[HSE06] Sn2In3Au3 [Pmm2], (110) facet, 9.5 Å film: work function φ = 4.34 eV
[GGA-PBEsol] InGaP2 [R-3m], (11-20) surface, 6.0 Å film (remark: doubtful: the gap is so narrow that the bands may be crossed or inverted): calculated band gap = 0.05 eV; vs experiment: InGaP2 (phase not stated): band gap 1.83 eV (p-type)